First-principles data

Task: estimate the rVV10 result for F2 O6 P2 Te1 in P3̄ (+1% biaxial strain in (0001), no Poisson relaxation).
Answer: minimum optical phonon frequency ω_min at the Γ point (imaginary modes negative) 58.99 cm^-1